Computed values

Compound  Space group  Case  Theory  Remark  Result
Al7Ge2P7  R3m  -  r²SCAN+rVV10  -  shear modulus 51 GPa; Young's modulus 127 GPa
Mg5PdCd4Si10P20  I-4  -  r2SCAN  -  bulk modulus 77 GPa
NaLaBe₄N₄  I422, No. 97  -  HSE06  -  formation energy -1.03 eV/atom
CsHf₁₂Sb₄Te₄  Cmmm, No. 65  -  r²SCAN+rVV10  -  bulk modulus 50 GPa
TaWCoPb  P4/nmm, No. 129  -  r2SCAN  the magnetic order is undecided  largest atomic moment 1.28 μB; magnetisation 0.00 T; size of the spin polarisation at Fermi level 0.00 %; lead of parallel spins over the best other order -2 meV per magnetic atom
Li₃Cu₃Zn₂Al₆SeS₁₃  P1, No. 1  phosphorus incorporated on the sulfur sublattice (PS)  the study of a defect (r²SCAN, against HSE06's band edges)  -  defect's formation energy in mid-gap, under the growth that favours it 0.70 eV
NaTa₁₁B₄Bi₂  Pmmm, No. 47  -  r2SCAN  -  mean surface energy of the equilibrium shape 0.72 J/m²; share of the equilibrium shape on its main form of face 76 %; flatness of the equilibrium shape 5.77; elongation of the equilibrium shape 1.09; sphericity of the equilibrium shape 0.56; formation energy of a 5 nm particle -0.230 eV per atom
PbCu₄Au₃O₁₂  Im-3, No. 204  (110) facet  r2SCAN  -  surface energy 1.05 J/m2